Computed values

crystal; space group; case; method; density of states within about 0.2 eV of the Fermi level [states/eV per atom]; spin polarisation near the Fermi level [%]; largest spin moment on one atom [μB]; energy relative to the unstrained cell [meV/atom]
Co5Cu; P-62m; +2.4% uniaxial strain along [1-100]; DFT-PBEsol; 0.747; -59.20; 1.697; 4.675